{"formula": "Pt4Cu5Ge", "sg": "P-1", "case": "(100) surface, 8.5 Å film", "xc": "N12", "remark": "doubtful: it includes the strain energy of another functional's geometry", "specific surface energy [J/m2]": 1.77}
{"formula": "Ti6Sn2O(111) surface", "sg": "Fm-3m", "case": "9.5 Å thick film", "xc": "SevenNet-l3i5 (machine-learned potential)", "specific surface energy [J/m2]": 1.28}